Computed values

* initially bare Si(111), with adatoms and rest atoms (2×2), after adsorbing 10.4 F per nm², removal of one surface atom as SiF3(g), 1.53 nm² cell: RPBE//r2SCAN+rVV10 (remark: not checked against measurements; a rebuilt layer, which a real surface needn't reach; an upper bound) lowest removal energy found among the sites, with any ligands supplied by the surface 2.49 eV